Calculated properties

gaseous Hf(SiH3)(NMe2)3 (name: tris(dimethylamido)(silyl)hafnium) was studied in B2GP-PLYP-D3(BJ)//ωB97X-D3(BJ) (remark: not checked against measurements; the ion is at best metastable; a dipole-bound anion wouldn't show in this basis), where its EA_adiab equals -0.35 eV.
Within B2GP-PLYP-D3(BJ)//ωB97X-D3(BJ), gaseous W(CO)5 (name: pentacarbonyltungsten) (remark: this method's mean absolute error is over its lab check's limit) is found to have an EA_adiab of 2.16 eV.
gaseous Cr(CO)5(OH2) (name: aquapentacarbonylchromium) was studied in B2GP-PLYP-D3(BJ)//ωB97X-D3(BJ) (remark: not checked against measurements; spin-contaminated), where its adiabatic electron affinity EA_ad (anion fragments into a weakly bound complex) equals 1.17 eV and its VDE of the anionic complex of weakly interacting fragments equals 2.32 eV.
gaseous TiCl3(thf) (name: trichloro(tetrahydrofuran)titanium) was studied in ωB97M-V//ωB97X-D3(BJ) (remark: not checked against measurements), where its EA_adiab equals 1.46 eV.